Formula	Symmetry	Case	Method	Mean distance to the closest neighbouring atom [Å]	Minimum first-shell distance around Sc [Å]	Longest center-to-vertex distance in the Sc coordination polyhedron [Å]
Sc2SeTe2	R-3m	+2.4% biaxial strain in the (0001) plane, other dimensions held	r2SCAN+rVV10	2.850	2.836	2.904